DFT results

| compound | case | functional | remark | result |
|---|---|---|---|---|
| HCO adsorbed on Ir(211) precovered with 1.6 hfac per nm² | 1.82 nm² cell, hfac: hexafluoroacetylacetonate | RPBE//rev-vdW-DF2 | the same calculation in rev-vdW-DF2 missed its lab check on clean surfaces | formation energy E_f with respect to gaseous CH4, H2O and H2 1.22 eV |
| CH3CHCH2N(CH3)CH3 adsorbed on Al/Cu-terminated θ-CuAl2(101) | - | RPBE//rev-vdW-DF2 | the same calculation in rev-vdW-DF2 missed its lab check | formation energy E_f with respect to gaseous CH4, NH3 and H2 5.48 eV |